(110) half-Heusler MgPdSb surface [No. 216], 19.9-Å-thick slab
functional: r2SCAN meta-GGA
mean distance to the nearest neighbour: 2.681 Å
distance between the film's outermost nuclei: 17.99 Å
shortest distance between two atoms: 2.582 Å

NbW, (010) film, about 11 Å thick ({100} on the underlying cubic axes), with Ta for the outermost W
functional: GGA-PBEsol
mean distance to the nearest neighbour: 2.694 Å
height between the outermost atoms: 9.553 Å
distance from a replaced site to the nearest atom of the rest of the film: 2.647 Å